Se on O's site in MgO in Fm-3m (neutral) was studied in GGA-PBEsol, where its distance from Se to Mg (the 6 nearest Mg) equals 2.30 Å and its stretching force constant between Se and Mg (the 6 nearest Mg) equals 10.0 eV/Å².